The intrinsic SF on (111) in silicon carbide (F-43m) (ε⊥ = −3% (tension positive), energies as enthalpies at the resulting constant normal stress) was studied in LDA on r2SCAN geometries, where its electron potential energy discontinuity at the fault, positive if higher on the cation-face side equals 0.332 eV.